First-principles data

* SiMe3(NMe2) adsorbed on dried amorphous SiO2, with strained, exposed Si and 1.4 free OH per nm², coverage 0.69 per nm², intact: CCSD(T)-corrected RPA+rSE//r²SCAN+rVV10 (remark: not checked against measurements; one small patch, and a learned potential made the glass; the surface is metastable, as it has a lower form) adsorbate binding energy E_b (more negative = stronger binding) -1.81 eV
* H2S adsorbed on GaN(10-10), with one F on each top Ga and one H on each top N, coverage 1.01 per nm², intact: ωB97M-V//r²SCAN+rVV10 (remark: not checked against measurements) adsorbate binding energy E_b (more negative = stronger binding) -0.52 eV
* am-InGaZnO4, O atom (neighbours Zn at 1.92 Å (which has 4 O), Ga at 1.94 Å (4 O), Zn at 1.96 Å (4 O); 2.64 Å from the defect) at an O vacancy holding one H (charge -1; as H on metal; the missing O was bonded to 2 Ga and 1 Zn; nearest metals Ga at 1.9 Å, Zn at 2.1 Å, Ga at 2.7 Å, Ga at 3.1 Å and Zn at 3.4 Å): LAK ΔSCF on r²SCAN geometries (remark: not checked against measurements; a learned potential made the glass; it may ionize in a larger cell; metals trap two of the electrons, and in HSE06 such forms are almost never as stable as charge +1; without the cell's charged background, about 0.2 eV higher per unit of positive charge) ΔBE(O 1s) relative to the O mean in the defect-free film -1.14 eV
* gaseous GaH2(SiMe3): PBE0-D3(BJ) central-atom-to-ligand Ga-H distance 1.568 angstrom, central-atom-to-ligand Ga-Si distance 2.412 angstrom, q(Ga) of the central atom, IAO 0.29 e, QTAIM charge on the central Ga 0.81 e
* 4H-CSi, P hopping between interstitial positions, path: the lowest for long-range travel within one plane, charge -1: DFT-r2SCAN (remark: a rival form or path lies close; not checked against measurements) activation energy for migration under hydrostatic strain, volume change -1.5% 1.185 eV, activation energy for migration under hydrostatic strain, volume change +1.5% 1.351 eV, hopping barrier for (001) biaxial strain of -2% 0.915 eV, hopping barrier for (001) biaxial strain of +2% 1.576 eV, activation energy for migration in the most favorable orientation, uniaxially stressed along [100] to -1% strain 1.150 eV, activation energy for migration in the most favorable orientation, uniaxially stressed along [100] to +1% strain 1.283 eV
* amorphous In-Ga-Zn oxide (In:Ga:Zn = 3:1:1), O atom (bonded to 2 In and 1 Ga at 1.81 to 2.17 Å), defect-free, quenched sample 4: DFT-r2SCAN (remark: such values missed their lab check; a learned potential made the glass; the sign means little, as η is near 1) C_Q (e²qQ/h) of ¹⁷O 3.88 MHz, η (EFG) 0.90
* monoclinic Ga2O3, diffusion of Ga-site Be via Ga vacancies, path: the lowest for long-range travel along one line, charge -4: DFT-r2SCAN (remark: the pair may not be bound; a rival form or path lies close; not checked against measurements) activation energy for migration under hydrostatic strain, volume change -1.5% 1.672 eV, activation energy for migration under hydrostatic strain, volume change +1.5% 1.623 eV, hopping barrier for (001) biaxial strain of -2% 1.447 eV, hopping barrier for (001) biaxial strain of +2% 1.718 eV, diffusion barrier under uniaxial [100] loading, strain -1% 1.594 eV, diffusion barrier under uniaxial [100] loading, strain +1% 1.703 eV
* thermal ALD of CoSi on Co/Si-terminated CoSi(100) using Co(acac)2 followed by SiH2I2, doses: 10 Pa for 2 s then 100 Pa for 10 s, with 5 s purges, acac: acetylacetonate: a mean-field microkinetic model on rev-vdW-DF2 (worse than guessing on published processes) (remark: this model missed its lab check; growth from the precursor alone may be false; the model has no sink for the precursor's carbon, so any that stays limits growth; some by-products' volatility is assumed; no growth of CoSi, with solid SiO2 favoured; that may be false, as this functional puts deposition too far uphill; not yet steady) net growth per cycle (GPC) of Co at 100 °C 0.0060 atoms/nm², net growth per cycle (GPC) of Si at 100 °C 0.012 atoms/nm²
* the gas-phase dissociation MoCl4(PMe3)2⁻ → MoCl4(PMe3)⁻ + PMe3: ωB97M-V//ωB97X-D3(BJ) (remark: not checked against measurements) dissociation energy (T = 0 K) 1.41 eV
* amorphous Si3N4 with 4.3 NH2 and 4.3 NH per nm², reaction N-H* + SiMe2Cl2 → N-SiMe2Cl* + HCl (SiMe2Cl2 = dichlorodimethylsilane), 1.16 nm² cell: ωB97M-V//r²SCAN+rVV10 (remark: r2SCAN+rVV10 missed its lab check on barriers; its edge-sharing tetrahedra may be unusually reactive; one patch of a glass that a learned potential made; the slab has a lower form) activation barrier relative to the adsorbed state 0.64 eV, E_TS relative to the separated reactants -0.05 eV
* one Sn atom on substrate-free monolayer 1H-MoSe2 with a Mo-centred vacancy complex that includes all six Se neighbours, three from each face: HSE06+rVV10 on r²SCAN+rVV10 geometries (remark: the same calculation in r2SCAN+rVV10 missed its lab check; the empty opening is metastable) binding energy at the global-minimum site with respect to the free atom, positive if bound 6.87 eV, energy at the most stable site relative to an adatom on the pristine sheet -5.76 eV
* ordered Sc0.125Al0.875N [#8], Ni incorporated on the Al sublattice, chemically ordered alloy, 2a site, 4 N neighbors, mean bond length 1.91 Å, elemental reservoirs: DFT-HSE06 (remark: a hybrid suits this metal reservoir poorly; not checked against measurements) defect formation energy at mid-gap 3.83 eV, energetically most favorable charge state, Fermi level halfway between VBM and CBM -1 e, E_f(q = +3, E_F = E_VBM) 3.86 eV, E_f(q = +1, E_F = E_VBM) 4.15 eV, E_f(q = 0, E_F = E_VBM) 4.47 eV, E_f(q = -1, E_F = E_VBM) 6.52 eV
* a 3-atom Pt cluster on bare MgO(100), lowest form found, unreacted with the surface: r²SCAN+rVV10 (remark: this method missed its lab check) E_b/n relative to isolated adatoms (positive = attractive) 1.00 eV, dissociation energy for loss of one atom as an isolated adatom 2.15 eV, excess energy per atom relative to the bulk metal 2.40 eV, cohesive energy per atom of the adsorbed cluster, including its bonding to the surface, vs. free atoms (positive = bound) 3.71 eV
* Ga3≡N• dangling bond near the SiO2/polar GaN interfaces, 0.8 Å into the GaN from interface 2, the N face, (000-1), of GaN against SiO2, total charge 0, reaction: N-H → bare N + H on a nearby anion: HISS (remark: one path at one site in one model; not checked against measurements) forward reaction barrier 1.56 eV, E_a,rev 0.20 eV, reaction energy, ΔE 1.36 eV
* bare m-HfO2(-111) surface, ordered monolayer of the phosphonic acid C8H19O3P (R-PO(OH)2 → RPO3H* + H*, R = octyl, H* on a surface anion), grafting density 4.58 molecules/nm², 2 per simulation cell: rev-vdW-DF2 (remark: this kind of calculation missed its lab check; such tilts were far too large; a proton has passed between the heads, so the equation gives their average form) average tilt of the tails away from the perpendicular to the surface 15.5 degrees
* C2H5* + O* -> C2H4* + OH* on Co (0001): harmonic transition-state theory on RPBE//rev-vdW-DF2 log10 of the forward rate constant in s⁻¹ at 200 °C, per site at unit coverages 3.3, log10 of the forward rate constant in s⁻¹ at 300 °C, per site at unit coverages 5.0, log10 of the forward rate constant in s⁻¹ at 400 °C, per site at unit coverages 6.2, lg(k_rev/s⁻¹) at 300 °C, site-normalised, unit coverages 5.0
* aqueous cleavage of the Sn-O bond of Sn(OH)3-OIn(OH)2(H2O) (a cluster model of an oxide of In, Ga, Zn or Sn, such as IGZO or ITO) by H3PO4, with 3 more explicit water molecules and 1 mol dm⁻³ etchant, entering group attaches to the metal first, not the most favourable route found: r²SCAN-D4/SMD//B3LYP-D4 (remark: this method missed its lab check; the metal has fewer neighbors than in many solids, so may react far more easily than its film; the metal may hold too few waters; ωB97M-V's barriers on metals are below measured ones; forms with a further bridge, which can be much lower, were left out) maximum Gibbs energy rise from the reactants or any minimum to a later transition state at 25 °C 71.5 kJ/mol
* the reaction H2O* → OH* + H* on Mo(110) precovered with 10.7 O per nm², 1.12 nm² cell: RPBE//rev-vdW-DF2 (remark: the layer has a lower arrangement that the search missed; counts from the reactant's rearranged layer; any barrier to entering the layer is left out) apparent activation barrier, referenced to the gas-phase reactant 0.67 eV
* Pd_2 on clean β-Mo2N(001), lowest-energy flat-lying configuration: DFT-PBEsol r_min(Pd-Pd) within the cluster 2.88 angstrom, d_min to surface N 2.15 angstrom, net atomic charge summed over the cluster, Bader method -0.72 e, total Hirshfeld spin moment of the cluster 0.0 μB, adhesion energy of the cluster to the support, without cluster relaxation energy (positive = attractive) 6.96 eV
* gas-phase dissociative electron attachment e⁻ + AlMe2(O2CH) → AlMe(O2CH)⁻ (rearranged) + CH3: r²SCAN-D4//ωB97X-D3(BJ) (remark: not checked against measurements) thermochemical onset at 0 K 2.51 eV
* dissociative attachment process e + HfH3 → H⁻ + HfH2 in the gas phase: r²SCAN-D4//ωB97X-D3(BJ) (remark: not checked against measurements) thermochemical onset at 0 K 2.51 eV
* reaction Co(Cp)* → Co(cyclo[CCHCHCHCH])* + H* on Al/Co-terminated CoAl(110): rev-vdW-DF2 (remark: this method missed its lab check) activation energy from the adsorbed reactant 1.04 eV
* amorphous In-Ga-Zn-O (In:Ga:Zn = 1:2:1), In atom (with a share of the trapped electrons; neighbours O at 2.16, 2.23, 2.32 and 2.35 Å; nearest metal Ga at 2.79 Å; 4.42 Å from the defect) at interstitial H (charge -1; as a hydroxyl; nearest metals Zn at 2.5 Å, Zn at 2.5 Å, Zn at 2.5 Å, Ga at 3.2 Å and Ga at 3.2 Å): DFT-r2SCAN (remark: not checked against measurements; a learned potential made the glass; metals trap two of the electrons, and in HSE06 such forms are almost never as stable as charge +1; includes a lasting rearrangement of the glass; without the cell's charged background, about 0.2 eV higher per unit of positive charge; with the core hole its sign may differ) initial-state In 1s core-level binding energy shift relative to the In average in the defect-free film 0.23 eV, initial-state chemical shift of the In 1s XPS binding energy from the same atom's defect-free value 0.29 eV
* silicon (100)-(2×1) with a single fluorine on each dimer atom, etch step (*Ge)(*Si)(*SiF)SiF + HF(g) → (*Ge)(*Si)SiF2 + *SiHF (HF breaking the Si-Si dimer bond; Ge in place of one of the site's Si neighbours), surface unit cell of 1.18 nm²: r²SCAN+rVV10 zero-point vibrational energy correction to the barrier from the adsorbed state -0.07 eV, zero-point contribution to the energy of the transition state above the separated reactants -0.02 eV, zero-point energy correction to the pre-reaction adsorption energy 0.06 eV, ZPVE correction to ΔE_rxn (product relative to separated reactants) 0.04 eV